Simulation summary

1. TiW6Re3 (P4/mmm): r2SCAN average interband ε2 from 800 to 2500 nm 81.5, average C_abs/V of a small sphere in water (λ = 700–1350 nm) 4.2 μm² per μm³, average C_abs/V of a small sphere in water (λ = 400–700 nm) 10.4 μm² per μm³
2. Mg6NiPd5 (P-3m1): r2SCAN average interband ε2 from 800 to 2500 nm 12.3, average C_abs/V of a small sphere in water (λ = 700–1350 nm) 4.0 μm² per μm³, average C_abs/V of a small sphere in water (λ = 400–700 nm) 28.3 μm² per μm³
3. MgIn (Fd-3m): r2SCAN average interband ε2 from 800 to 2500 nm 48.5, average C_abs/V of a small sphere in water (λ = 700–1350 nm) 1.2 μm² per μm³, average C_abs/V of a small sphere in water (λ = 400–700 nm) 5.8 μm² per μm³
4. Ta3SiN4 (Pm-3m): r2SCAN average interband ε2 from 800 to 2500 nm 25.2, average C_abs/V of a small sphere in water (λ = 700–1350 nm) 2.3 μm² per μm³, average C_abs/V of a small sphere in water (λ = 400–700 nm) 15.2 μm² per μm³